{"compound": "orthorhombic sodium cuprate(III) (NaCuO₂)", "space_group": "#63", "method": "DFT-r2SCAN", "E_f [eV per atom]": -1.15}
{"compound": "cubic Ra₂ZnTeO₆", "space_group": "#225", "method": "DFT-r2SCAN", "E_f [eV per atom]": -2.10}
{"compound": "trigonal PbTiTeO₆", "space_group": "#149", "method": "DFT-r2SCAN", "E_f [eV per atom]": -1.93}
{"compound": "SnO", "space_group": "P21/c", "lab value": "SnO (P4/nmm): formation enthalpy -286.8 kJ/mol", "method": "DFT-HSE06", "E_f [eV per atom]": -1.23}
{"compound": "pyrite-type CdS₂", "space_group": "#205", "method": "DFT-HSE06", "E_f [eV per atom]": -0.43}
{"compound": "rhombohedral Na₂ThTeO₆", "space_group": "#148", "method": "DFT-r2SCAN", "E_f [eV per atom]": -2.31}
{"compound": "rhombohedral ScInF₆", "space_group": "#148", "method": "DFT-r2SCAN", "E_f [eV per atom]": -3.52}
{"compound": "rhombohedral NaSnTe₂", "space_group": "#166", "method": "DFT-PBE", "E_f [eV per atom]": -0.49}
{"compound": "tetragonal ThP₂", "space_group": "#107", "method": "DFT-r2SCAN", "E_f [eV per atom]": -1.25}
{"compound": "hexagonal CaTiN₂", "space_group": "#194", "method": "r²SCAN+rVV10", "E_f [eV per atom]": -1.66}
{"compound": "rhombohedral lead zirconium oxide (PbZrO₃)", "space_group": "#167", "method": "DFT-r2SCAN", "E_f [eV per atom]": -2.69}
{"compound": "tetragonal WGeSi", "space_group": "#129", "method": "DFT-r2SCAN", "E_f [eV per atom]": -0.14}